Formula & Case & Method & Remark & Result \\
\hline
Zn and Hf co-doped wurtzite AlN (8.33% and 8.33% of cation sites, respectively) & (0001) film, ε$_{xx}$ = ε$_{yy}$ = -2%, single SQS cell (Al$_{40}$Zn$_4$Hf$_4$N$_{48}$) & r2SCAN+rVV10 & - & V per cation 21.10 Å3; c-to-a ratio 1.638; mean internal coordinate u 0.3785; average in-plane normal stress, (σ$_1$ + σ$_2$)/2, tension positive -9.1 GPa \\
gaseous MoOCl3⁻ & anion of: trichlorooxomolybdenum & ωB97M-V//ωB97X-D3(BJ) & - & ground-state spin multiplicity (2S + 1) 3 \\
the reaction C2H4* → 2 CH2* on Si-terminated C49-TiSi2(021) (axes a < c < b) & - & optB88-vdW//rev-vdW-DF2 & the same calculation in rev-vdW-DF2 missed its lab check & activation energy (E$_a$) relative to the adsorbed reactant state 0.78 eV; apparent activation energy relative to the gas-phase reactant -0.34 eV \\
CH on P's site in free-standing monolayer phosphorene & - & HSE06 & not checked against measurements & formation energy when neutral (from graphite, H2 gas and black P) 0.54 eV; formation energy when neutral (with P from the monolayer itself and the rest from the elements) 0.55 eV \\
gaseous BiS & name: bismuth monosulfide & ωB97M-V//ωB97X-D3(BJ) & - & ground-state spin multiplicity (2S + 1) 2 \\
model structure 2 for the SiO$_2$-on-Si(001) system & Si atom (bonded to 3 O at 1.64 to 1.65 Å and 1 Si at 2.49 Å; 1.4 Å from the defect's centre; 4.1 Å into the amorphous SiO2 from the interface) at an O vacancy (charge 0; 5.2 Å into the amorphous SiO2 from the interface) in a stack & r2SCAN ΔSCF on HSE06 geometries & atoms' shifts narrowly missed their lab check; one small model of the interface; the frozen core made Si's shifts 12% too large in test molecules; includes this model's interface dipole & Si 2p binding energy shift with respect to the average in the interior of defect-free silicon 3.61 eV \\
Al$_{0.75}$Sc$_{0.25}$N:Mg,O (layered hexagonal, planarity enforced, Mg = 2.08% of cations, O = 2.08% of anions) & fully relaxed, single Al$_{35}$Sc$_{12}$MgN$_{47}$O SQS & HSE06 on r2SCAN+rVV10 geometries & not checked against measurements & valence band top measured from that of the wurtzite phase, using anion alignment 1.24 eV; CBM relative to wurtzite CBM (aligned at the anions) -0.40 eV \\
the gas-phase dissociative electron attachment e⁻ + RuOF2 → RuOF⁻ + F & - & r2SCAN-D4//ωB97X-D3(BJ) & not checked against measurements; a ground state's spin is unsure & reaction threshold energy from thermochemistry at 0 K 2.39 eV \\